* HfZr2Se2Te4 in Cm, sheet, 2 layers: r2SCAN+D3(BJ) cleaving energy 0.36 J/m²
* intermetallic LuSc$_3$Ni$_2$Ga$_2$ in #107: r²SCAN formation energy -0.57 eV per atom